W2C [P-31m], dissolved Mn, rich limits set by the pure elements or spontaneous vacancies, ignoring other compounds by optB86b-vdW on r2SCAN geometries (remark: the same calculation in r2SCAN missed its lab check; this route is in doubt) -> W-rich equilibrium activation enthalpy of diffusion via V_W, with its most stable site as the zero of energy 4.13 eV, Q (V_W mechanism, equilibrium, C-rich, from the most stable site) 4.05 eV